Relaxed structures from a DFT study of SiH3(NMe2) adsorbed on β-Si3N4(0001) with 6.0 Si-H and 6.0 NH per nm²

They can include metastable forms and reference structures, such as a clean host or a free molecule. Learned potentials proposed many of the starting structures, and made any amorphous part.

A slab (C2H45N61Si46), relaxed in r2SCAN+rVV10 with the first 60 atoms held:
154
Lattice="13.1581 0 0 -6.5791 11.3953 0 0 0 29" pbc="T T F"
H 10.907 0.976 5
H 6.859 1.361 5
H 1.971 1.461 5
H 4.328 4.775 5
H 0.28 5.159 5
H 8.55 5.26 5
H -2.251 8.573 5
H 6.859 8.957 5
H 1.971 9.058 5
H 4.546 1.866 5.36
H -0.657 2.727 5.36
H 9.268 3.005 5.359
H -2.033 5.664 5.36
H 5.922 6.525 5.36
H 2.689 6.803 5.359
H 4.546 9.463 5.36
H -0.657 10.323 5.36
H -3.89 10.602 5.359
N 8.772 0 6.197
Si 10.487 0.212 6.197
Si 7.731 1.379 6.197
Si 1.52 2.207 6.197
N -0.203 2.392 6.197
N 4.609 2.426 6.197
N 8.752 2.779 6.197
N 2.193 3.798 6.197
Si 3.908 4.011 6.197
Si 1.152 5.177 6.197
Si 8.099 6.006 6.197
N -1.97 6.225 6.197
N 6.376 6.191 6.197
N 2.173 6.577 6.197
N -4.386 7.597 6.197
Si -2.672 7.809 6.197
Si 7.731 8.975 6.197
Si 1.52 9.804 6.197
N -0.203 9.989 6.197
N 4.609 10.023 6.197
N -4.406 10.375 6.197
N 4.386 0 7.649
N 10.985 1.02 7.649
N 1.97 1.372 7.649
N 6.782 1.406 7.649
Si 5.059 1.591 7.649
Si -1.152 2.42 7.649
Si 9.251 3.586 7.649
N -2.193 3.799 7.649
N 4.406 4.818 7.649
N 0.203 5.205 7.649
N 8.549 5.171 7.649
Si -1.52 5.389 7.649
Si 5.427 6.218 7.649
Si 2.672 7.384 7.649
N 4.386 7.597 7.649
N -2.173 8.617 7.649
N 1.97 8.969 7.649
N 6.782 9.003 7.649
Si 5.059 9.188 7.649
Si -1.152 10.017 7.649
Si -3.908 11.183 7.649
N 8.772 0.001 9.112
Si 10.489 0.201 9.095
Si 7.74 1.386 9.094
Si 1.509 2.211 9.094
N -0.219 2.392 9.104
N 4.616 2.413 9.103
N 8.76 2.792 9.104
N 2.193 3.798 9.111
Si 3.909 4 9.093
Si 1.161 5.185 9.093
Si 8.088 6.011 9.094
N -1.963 6.211 9.104
N 6.361 6.192 9.103
N 2.182 6.59 9.106
N -4.386 7.598 9.112
Si -2.67 7.798 9.094
Si 7.739 8.983 9.095
Si 1.51 9.808 9.093
N -0.218 9.99 9.103
N 4.617 10.011 9.103
N -4.398 10.388 9.104
N 10.963 1.022 10.534
N 1.983 1.391 10.534
N 6.792 1.388 10.534
N 4.384 4.821 10.53
N 0.212 5.182 10.531
N 8.561 5.19 10.534
N -2.193 8.617 10.534
N 1.983 8.988 10.53
N 6.792 8.984 10.534
Si 5.076 1.59 10.567
Si -1.161 2.405 10.568
Si 9.242 3.603 10.568
Si -1.502 5.389 10.568
Si 5.417 6.206 10.568
Si 2.662 7.398 10.577
Si 5.075 9.187 10.569
Si -1.16 10.001 10.568
Si -3.916 11.198 10.569
N 4.387 -0.001 10.684
N -2.194 3.799 10.685
N 4.385 7.598 10.683
Si 10.477 0.253 12.008
Si 7.701 1.35 12.006
Si 1.562 2.199 12.006
N -0.144 2.363 11.952
N 4.602 2.492 11.95
N 8.696 2.745 11.953
Si 3.897 4.055 12.003
Si 1.123 5.151 12.002
Si 8.137 5.996 12.007
N 6.433 6.164 11.952
N -1.972 6.29 11.954
N 2.114 6.545 11.962
Si -2.683 7.85 12.007
Si 7.699 8.945 12.008
Si 1.565 9.796 12
N -0.142 9.96 11.953
N 4.603 10.088 11.952
N -4.46 10.339 11.953
N 8.772 0.003 12.16
N 2.194 3.801 12.161
N -4.386 7.597 12.16
H 4.546 1.935 12.793
H -0.6 2.688 12.795
H 9.207 2.975 12.795
H -2.048 5.725 12.79
H 5.976 6.487 12.796
H 2.579 6.778 12.837
H 4.538 9.529 12.793
H -0.594 10.302 12.791
H -3.952 10.571 12.796
H 2.024 8.992 13.15
H 10.946 1.041 13.17
H 2.008 1.4 13.171
H 6.784 1.363 13.169
H 4.38 4.843 13.156
H 0.201 5.152 13.163
H 8.585 5.196 13.17
H -2.212 8.637 13.171
H 6.784 8.96 13.171
H 5.322 6.851 14.842
H 4.076 8.955 14.849
H 0.694 6.976 14.867
H 1.972 4.806 14.988
N 2.755 6.747 15.213
H 1.547 8.467 15.273
H 3.693 4.87 15.371
C 1.483 7.402 15.496
Si 4.218 7.616 15.476
C 2.728 5.335 15.577
H 1.186 7.282 16.547
H 2.492 5.19 16.642
H 4.582 7.823 16.91

A slab (C2H45N61Si46), relaxed in r2SCAN+rVV10 with the first 60 atoms held:
154
Lattice="13.1581 0 0 -6.5791 11.3953 0 0 0 29" pbc="T T F"
H 10.907 0.976 5
H 6.859 1.361 5
H 1.971 1.461 5
H 4.328 4.775 5
H 0.28 5.159 5
H 8.55 5.26 5
H -2.251 8.573 5
H 6.859 8.957 5
H 1.971 9.058 5
H 4.546 1.866 5.36
H -0.657 2.727 5.36
H 9.268 3.005 5.359
H -2.033 5.664 5.36
H 5.922 6.525 5.36
H 2.689 6.803 5.359
H 4.546 9.463 5.36
H -0.657 10.323 5.36
H -3.89 10.602 5.359
N 8.772 0 6.197
Si 10.487 0.212 6.197
Si 7.731 1.379 6.197
Si 1.52 2.207 6.197
N -0.203 2.392 6.197
N 4.609 2.426 6.197
N 8.752 2.779 6.197
N 2.193 3.798 6.197
Si 3.908 4.011 6.197
Si 1.152 5.177 6.197
Si 8.099 6.006 6.197
N -1.97 6.225 6.197
N 6.376 6.191 6.197
N 2.173 6.577 6.197
N -4.386 7.597 6.197
Si -2.672 7.809 6.197
Si 7.731 8.975 6.197
Si 1.52 9.804 6.197
N -0.203 9.989 6.197
N 4.609 10.023 6.197
N -4.406 10.375 6.197
N 4.386 0 7.649
N 10.985 1.02 7.649
N 1.97 1.372 7.649
N 6.782 1.406 7.649
Si 5.059 1.591 7.649
Si -1.152 2.42 7.649
Si 9.251 3.586 7.649
N -2.193 3.799 7.649
N 4.406 4.818 7.649
N 0.203 5.205 7.649
N 8.549 5.171 7.649
Si -1.52 5.389 7.649
Si 5.427 6.218 7.649
Si 2.672 7.384 7.649
N 4.386 7.597 7.649
N -2.173 8.617 7.649
N 1.97 8.969 7.649
N 6.782 9.003 7.649
Si 5.059 9.188 7.649
Si -1.152 10.017 7.649
Si -3.908 11.183 7.649
N 8.772 0 9.112
Si 10.488 0.202 9.094
Si 7.739 1.386 9.095
Si 1.509 2.212 9.093
N -0.218 2.393 9.104
N 4.616 2.414 9.103
N 8.761 2.791 9.104
N 2.193 3.799 9.112
Si 3.91 3.999 9.095
Si 1.161 5.184 9.094
Si 8.088 6.01 9.094
N -1.963 6.211 9.104
N 6.361 6.191 9.104
N 2.181 6.59 9.104
N -4.386 7.597 9.112
Si -2.669 7.799 9.094
Si 7.74 8.983 9.092
Si 1.508 9.808 9.095
N -0.219 9.989 9.103
N 4.615 10.01 9.103
N -4.399 10.388 9.104
N 10.965 1.02 10.534
N 1.981 1.389 10.53
N 6.791 1.389 10.534
N 4.384 4.82 10.534
N 0.213 5.186 10.534
N 8.563 5.189 10.534
N -2.195 8.619 10.534
N 1.979 8.987 10.535
N 6.79 8.982 10.528
Si 5.075 1.591 10.568
Si -1.159 2.404 10.569
Si 9.244 3.601 10.568
Si -1.502 5.389 10.569
Si 5.417 6.204 10.568
Si 2.662 7.401 10.569
Si 5.076 9.188 10.568
Si -1.161 10.004 10.569
Si -3.917 11.197 10.571
N 4.384 0 10.678
N -2.191 3.798 10.685
N 4.385 7.597 10.684
Si 10.474 0.254 12.008
Si 7.7 1.35 12.009
Si 1.566 2.199 12.002
N -0.141 2.36 11.955
N 4.602 2.49 11.952
N 8.7 2.742 11.952
Si 3.898 4.05 12.009
Si 1.123 5.148 12.008
Si 8.141 5.995 12.006
N 6.435 6.162 11.952
N -1.974 6.29 11.953
N 2.118 6.542 11.954
Si -2.681 7.852 12.007
Si 7.699 8.944 12
Si 1.555 9.796 12.009
N -0.149 9.967 11.955
N 4.607 10.089 11.954
N -4.466 10.34 11.957
N 8.771 0.001 12.16
N 2.194 3.8 12.16
N -4.386 7.598 12.16
H 4.527 1.918 12.785
H -0.593 2.703 12.793
H 9.206 2.976 12.796
H -2.026 5.734 12.796
H 5.979 6.481 12.796
H 2.627 6.774 12.797
H 4.531 9.524 12.79
H -0.603 10.331 12.784
H -3.95 10.559 12.802
H 10.945 1.04 13.171
H 2.027 1.396 13.155
H 6.786 1.367 13.173
H 4.367 4.84 13.17
H 0.205 5.16 13.17
H 8.586 5.197 13.172
H -2.212 8.638 13.171
H 6.772 8.944 13.154
H 2.006 8.995 13.17
H 4.444 0.084 13.812
H -5.972 10.981 14.532
H -4.564 8.698 14.847
Si 3.934 0.129 15.224
H 1.24 0.965 15.439
C -5.418 11.273 15.434
H 3.719 1.563 15.542
N -4.098 10.672 15.493
C -4.113 9.233 15.691
H -3.096 8.856 15.816
H -1.566 10.928 16.053
H -6.007 10.969 16.309
H -4.683 8.98 16.593

A slab (C2H45N61Si46), relaxed in r2SCAN+rVV10 with the first 60 atoms held:
154
Lattice="13.1581 0 0 -6.5791 11.3953 0 0 0 29" pbc="T T F"
H 10.907 0.976 5
H 6.859 1.361 5
H 1.971 1.461 5
H 4.328 4.775 5
H 0.28 5.159 5
H 8.55 5.26 5
H -2.251 8.573 5
H 6.859 8.957 5
H 1.971 9.058 5
H 4.546 1.866 5.36
H -0.657 2.727 5.36
H 9.268 3.005 5.359
H -2.033 5.664 5.36
H 5.922 6.525 5.36
H 2.689 6.803 5.359
H 4.546 9.463 5.36
H -0.657 10.323 5.36
H -3.89 10.602 5.359
N 8.772 0 6.197
Si 10.487 0.212 6.197
Si 7.731 1.379 6.197
Si 1.52 2.207 6.197
N -0.203 2.392 6.197
N 4.609 2.426 6.197
N 8.752 2.779 6.197
N 2.193 3.798 6.197
Si 3.908 4.011 6.197
Si 1.152 5.177 6.197
Si 8.099 6.006 6.197
N -1.97 6.225 6.197
N 6.376 6.191 6.197
N 2.173 6.577 6.197
N -4.386 7.597 6.197
Si -2.672 7.809 6.197
Si 7.731 8.975 6.197
Si 1.52 9.804 6.197
N -0.203 9.989 6.197
N 4.609 10.023 6.197
N -4.406 10.375 6.197
N 4.386 0 7.649
N 10.985 1.02 7.649
N 1.97 1.372 7.649
N 6.782 1.406 7.649
Si 5.059 1.591 7.649
Si -1.152 2.42 7.649
Si 9.251 3.586 7.649
N -2.193 3.799 7.649
N 4.406 4.818 7.649
N 0.203 5.205 7.649
N 8.549 5.171 7.649
Si -1.52 5.389 7.649
Si 5.427 6.218 7.649
Si 2.672 7.384 7.649
N 4.386 7.597 7.649
N -2.173 8.617 7.649
N 1.97 8.969 7.649
N 6.782 9.003 7.649
Si 5.059 9.188 7.649
Si -1.152 10.017 7.649
Si -3.908 11.183 7.649
N 8.771 0 9.112
Si 10.488 0.201 9.094
Si 7.739 1.386 9.094
Si 1.509 2.211 9.094
N -0.219 2.392 9.104
N 4.616 2.413 9.103
N 8.761 2.791 9.103
N 2.192 3.798 9.111
Si 3.909 4 9.093
Si 1.16 5.184 9.094
Si 8.087 6.01 9.093
N -1.963 6.212 9.104
N 6.36 6.191 9.106
N 2.181 6.59 9.103
N -4.386 7.597 9.111
Si -2.67 7.798 9.094
Si 7.739 8.982 9.093
Si 1.509 9.808 9.095
N -0.219 9.99 9.104
N 4.615 10.01 9.103
N -4.398 10.388 9.103
N 10.962 1.021 10.534
N 1.981 1.39 10.533
N 6.792 1.389 10.534
N 4.383 4.82 10.53
N 0.212 5.185 10.534
N 8.565 5.189 10.53
N -2.196 8.619 10.534
N 1.982 8.986 10.534
N 6.791 8.983 10.53
Si 5.077 1.592 10.568
Si -1.162 2.404 10.568
Si 9.243 3.602 10.568
Si -1.503 5.389 10.568
Si 5.42 6.203 10.577
Si 2.664 7.399 10.569
Si 5.075 9.186 10.568
Si -1.161 10.002 10.569
Si -3.916 11.198 10.567
N 4.386 0.001 10.684
N -2.193 3.798 10.685
N 4.386 7.596 10.683
N -4.459 10.337 11.95
Si 10.476 0.25 12.007
Si 7.701 1.348 12.007
Si 1.559 2.196 12.007
N -0.146 2.36 11.954
N 4.604 2.493 11.953
N 8.697 2.744 11.954
Si 3.892 4.054 12
Si 1.121 5.148 12.008
Si 8.136 5.994 12.002
N 6.434 6.155 11.961
N -1.974 6.291 11.952
N 2.12 6.539 11.952
Si -2.685 7.85 12.006
Si 7.697 8.944 12.003
Si 1.562 9.792 12.008
N -0.144 9.96 11.953
N 4.604 10.086 11.952
N 8.772 0 12.16
N 2.19 3.797 12.16
N 8.77 7.596 12.16
H 4.532 1.931 12.791
H -0.601 2.688 12.795
H 9.225 2.96 12.789
H -2.026 5.734 12.795
H 6 6.44 12.838
H 2.636 6.763 12.793
H 4.554 9.529 12.796
H -0.6 10.286 12.795
H -3.949 10.567 12.793
H 4.359 4.853 13.15
H 10.945 1.038 13.17
H 2.007 1.395 13.169
H 6.785 1.363 13.171
H 0.204 5.16 13.17
H 8.596 5.194 13.162
H -2.216 8.636 13.171
H 2.006 8.992 13.171
H 6.774 8.969 13.155
H 3.388 6.648 14.83
H 4.59 8.778 14.839
H 6.788 4.702 14.859
H 8.032 6.889 14.988
N 5.959 6.603 15.208
H 5.07 4.698 15.263
H 7.119 8.351 15.362
C 6.025 5.174 15.488
Si 4.474 7.436 15.465
C 7.196 7.284 15.573
H 6.276 4.973 16.539
H 7.436 7.155 16.639
H 4.105 7.641 16.898

A slab (C2H45N61Si46), relaxed in r2SCAN+rVV10 with the first 60 atoms held:
154
Lattice="13.1581 0 0 -6.5791 11.3953 0 0 0 29" pbc="T T F"
H 10.907 0.976 5
H 6.859 1.361 5
H 1.971 1.461 5
H 4.328 4.775 5
H 0.28 5.159 5
H 8.55 5.26 5
H -2.251 8.573 5
H 6.859 8.957 5
H 1.971 9.058 5
H 4.546 1.866 5.36
H -0.657 2.727 5.36
H 9.268 3.005 5.359
H -2.033 5.664 5.36
H 5.922 6.525 5.36
H 2.689 6.803 5.359
H 4.546 9.463 5.36
H -0.657 10.323 5.36
H -3.89 10.602 5.359
N 8.772 0 6.197
Si 10.487 0.212 6.197
Si 7.731 1.379 6.197
Si 1.52 2.207 6.197
N -0.203 2.392 6.197
N 4.609 2.426 6.197
N 8.752 2.779 6.197
N 2.193 3.798 6.197
Si 3.908 4.011 6.197
Si 1.152 5.177 6.197
Si 8.099 6.006 6.197
N -1.97 6.225 6.197
N 6.376 6.191 6.197
N 2.173 6.577 6.197
N -4.386 7.597 6.197
Si -2.672 7.809 6.197
Si 7.731 8.975 6.197
Si 1.52 9.804 6.197
N -0.203 9.989 6.197
N 4.609 10.023 6.197
N -4.406 10.375 6.197
N 4.386 0 7.649
N 10.985 1.02 7.649
N 1.97 1.372 7.649
N 6.782 1.406 7.649
Si 5.059 1.591 7.649
Si -1.152 2.42 7.649
Si 9.251 3.586 7.649
N -2.193 3.799 7.649
N 4.406 4.818 7.649
N 0.203 5.205 7.649
N 8.549 5.171 7.649
Si -1.52 5.389 7.649
Si 5.427 6.218 7.649
Si 2.672 7.384 7.649
N 4.386 7.597 7.649
N -2.173 8.617 7.649
N 1.97 8.969 7.649
N 6.782 9.003 7.649
Si 5.059 9.188 7.649
Si -1.152 10.017 7.649
Si -3.908 11.183 7.649
N 8.773 -0.001 9.111
Si 10.489 0.201 9.094
Si 7.74 1.384 9.091
Si 1.51 2.212 9.093
N -0.218 2.392 9.104
N 4.615 2.413 9.108
N 8.761 2.79 9.103
N 2.192 3.799 9.11
Si 3.908 4 9.093
Si 1.16 5.184 9.094
Si 8.089 6.01 9.094
N -1.963 6.211 9.104
N 6.361 6.192 9.104
N 2.18 6.591 9.103
N -4.385 7.597 9.112
Si -2.669 7.798 9.094
Si 7.74 8.983 9.094
Si 1.509 9.807 9.094
N -0.218 9.987 9.103
N 4.617 10.01 9.104
N -4.398 10.388 9.104
N 10.963 1.022 10.534
N 1.988 1.391 10.531
N 6.793 1.379 10.526
N 4.371 4.832 10.527
N 0.213 5.184 10.534
N 8.562 5.188 10.533
N -2.193 8.617 10.534
N 1.982 8.986 10.534
N 6.793 8.983 10.534
Si 5.078 1.591 10.577
Si -1.16 2.405 10.568
Si 9.241 3.601 10.569
Si -1.503 5.388 10.569
Si 5.416 6.204 10.567
Si 2.664 7.399 10.568
Si 5.078 9.188 10.569
Si -1.16 10.002 10.567
Si -3.911 11.198 10.568
N 10.964 3.798 10.685
N 4.386 7.599 10.685
N -2.19 11.393 10.68
N -0.14 2.364 11.949
Si 10.479 0.253 12.008
Si 7.704 1.341 11.994
Si 1.567 2.195 12.004
N 4.622 2.501 11.958
N 8.692 2.741 11.953
Si 3.901 4.052 12.002
Si 1.124 5.143 12.006
Si 8.14 5.994 12.007
N 6.434 6.156 11.952
N -1.973 6.289 11.954
N 2.117 6.54 11.953
Si -2.682 7.85 12.007
Si 7.703 8.945 12.007
Si 1.562 9.791 12.008
N -0.144 9.961 11.954
N 4.61 10.089 11.954
N -4.457 10.338 11.952
N 2.198 3.796 12.158
N -4.386 7.596 12.159
N 2.197 11.392 12.162
H -0.596 2.681 12.795
H 9.199 2.969 12.798
H -2.031 5.731 12.796
H 5.976 6.462 12.8
H 2.628 6.771 12.795
H 4.557 9.532 12.797
H -0.598 10.309 12.788
H -3.945 10.571 12.793
H 4.819 2.086 12.866
H 6.768 1.342 13.135
H 10.947 1.042 13.171
H 1.996 1.383 13.164
H 4.371 4.845 13.159
H 0.21 5.154 13.171
H 8.589 5.193 13.169
H -2.214 8.638 13.171
H 2.008 8.992 13.171
H 6.787 8.96 13.171
H 4.366 0.252 14.739
H 2.997 2.305 14.914
H 6.346 4.432 14.902
H 6.091 0.336 15.141
N 5.077 2.173 15.196
H 7.683 2.399 15.174
H 3.784 3.824 15.346
C 5.106 0.734 15.393
C 3.781 2.749 15.535
Si 6.463 3.127 15.596
H 4.869 0.441 16.427
H 3.514 2.584 16.59
H 6.581 3.402 17.061
